Calculations on NbAl (#12) with PBEsol yield a Nb-site bond length averaged over the 12 nearest neighbours of 2.871 Å.
Calculations on Ti3NbNi2Al6 (#10) with PBEsol yield a Nb-site bond length averaged over the 12 nearest neighbours of 2.815 Å.